Simulation summary

Within r²SCAN, ZrTi₂CuN in P4/mmm is found to have a cell volume per atom of 14.6 A^3/atom.
Ti₄AsInN₂ in P-6m2 was studied in r²SCAN, where its cell volume per atom equals 13.6 A^3/atom.
Ge2STe in Cm (-0.5% biaxial strain in the (001) plane) was studied in PBEsol, where its cell volume per atom equals 22.6 A^3/atom.
Within MACE-MPA-0 (machine-learned potential), Ga₂Al₂AsSb₃ in R3m is found to have a cell volume per atom of 28.4 A^3/atom.